When a surface As atom (bonded to 3 Ga, and to F of the adsorbate; 0.4 Å below the adsorbate-free surface's top heavy atom) beside reacted XeF2 (split into Xe (with no bond to the surface), F (on Ga) and F (on As)) on bare, unpassivated (110) GaAs (at a coverage of 0.74/nm²) is calculated with r2SCAN ΔSCF on r2SCAN+rVV10 geometries (remark: its lab check passed, but had no case like this; other products may be lower), the As 3d5/2 CLS relative to the substrate component is 1.34 eV, the initial-state contribution to the As 3d5/2 core-level shift relative to the substrate peak is 1.04 eV and the core-hole screening contribution to the As 3d5/2 BE shift relative to the substrate signal is 0.30 eV.